{"compound": "tetragonal barium titanate", "system": "Cd dopant on a Ti site", "method": "DD-RSH-CAM", "remark": "the perfect host is probably unstable at 0 K", "distance from the Cd atom to its nearest neighbour, O (charge 0) [Å]": 2.16, "displacement of the Cd atom from the lattice site (charge 0) [Å]": 0.08, "distance from the Cd atom to its nearest neighbour, O (charge -2) [Å]": 2.20, "displacement of the Cd atom from the lattice site (charge -2) [Å]": 0.08}
{"compound": "tetragonal lead titanate", "system": "Cd dopant on a Ti site", "method": "r²SCAN", "distance from the Cd atom to its nearest neighbour, O (charge 0) [Å]": 2.16, "displacement of the Cd atom from the lattice site (charge 0) [Å]": 0.15}
{"compound": "wurtzite BeO", "space_group": "P63mc", "system": "Cd on Be's site", "method": "DD-RSH-CAM", "distance from the Cd atom to its nearest neighbour, O (charge +2) [Å]": 1.98, "displacement of the Cd atom from the lattice site (charge +2) [Å]": 0.08, "distance from the Cd atom to its nearest neighbour, O (charge +1) [Å]": 1.99, "displacement of the Cd atom from the lattice site (charge +1) [Å]": 0.07, "distance from the Cd atom to its nearest neighbour, O (charge 0) [Å]": 2.03, "displacement of the Cd atom from the lattice site (charge 0) [Å]": 0.01}